Calculated properties

According to PET-OMat-S (machine-learned potential), Pb₃S₂Se [#15] (biaxially strained by -0.8% in the (001) plane) has a volume of 27.9 Å³/atom.